First-principles data

HfBiTe (hafnium bismuth telluride), freestanding sheet, 2L, θ = 180°, Te atop Hf
functional: SG4
average DOS within approximately ±0.2 eV of the Fermi level: 0.473 states/eV per atom

PbSnSe2 (lead tin selenide), freestanding sheet, 2L, θ = 180°, Pb atop Se
functional: rVV10
average DOS within approximately ±0.2 eV of the Fermi level: 0.319 states/eV per atom
bilayer binding energy: 0.456 J/m^2

Ge1 Sn1 Te2, freestanding sheet, bilayer, parallel stacking, Sn above subsurface Te
functional: DFT (PBEsol)
average DOS within approximately ±0.2 eV of the Fermi level: 0.230 states/eV per atom

Ge1 Ni3 Te2, freestanding sheet, 2L, θ = 180°, Te atop Ge
functional: rVV10
average DOS within approximately ±0.2 eV of the Fermi level: 0.658 states/eV per atom
bilayer binding energy: 0.558 J/m^2

As1 Co2 Te2, freestanding sheet, two monolayers in the same orientation, tellurium above tellurium
functional: rVV10
average DOS within approximately ±0.2 eV of the Fermi level: 0.603 states/eV per atom
bilayer binding energy: 0.361 J/m^2

Ni3GaTe2 (nickel gallium telluride), freestanding sheet, two monolayers in the same orientation, tellurium above tellurium
functional: r2SCAN+D3(BJ)
average DOS within approximately ±0.2 eV of the Fermi level: 0.586 states/eV per atom
bilayer binding energy: 0.359 J/m^2

In1 Sb2 Te4, freestanding sheet, 2L, θ = 180°, Te atop Te
functional: r2SCAN+D3(BJ)
remark: doubtful
average DOS within approximately ±0.2 eV of the Fermi level: 0.480 states/eV per atom

In1 Sb2 Se1, freestanding sheet
functional: r2SCAN+D3(BJ)
average DOS within approximately ±0.2 eV of the Fermi level: 0.581 states/eV per atom

TaSe2, sheet, two layers, parallel, Se over Se
functional: HSEsol
average DOS within approximately ±0.2 eV of the Fermi level: 0.474 states/eV per atom

As1 Ni2 Se2, freestanding sheet, parallel-stacked bilayer, Se on top of As
functional: DFT (r2SCAN)
average DOS within approximately ±0.2 eV of the Fermi level: 0.469 states/eV per atom